Calculated properties

Formula & Space group & Method & Computed bandgap [eV] \\
\hline
Fe$_{5}$Al$_{2}$Si & I4/mmm & HSE & 0.00 \\